formula, system, theory, remark, "expansion (+) or contraction (−) of the 1–2 cation layer spacing relative to bulk (numbering starts at the outermost layer, both faces averaged) [%]", "expansion (+) or contraction (−) of the 2–3 cation layer spacing relative to bulk (numbering starts at the outermost layer, both faces averaged) [%]"
"unsupported c-ZrO2(111) film (P-43m, 5 cation layers)", "2 × (O → NH) per face per cell, cell area 45 Å²", r²SCAN+rVV10, "not checked against measurements; the film left that phase as it relaxed, and what it became depends on the search", -0.6, 0.6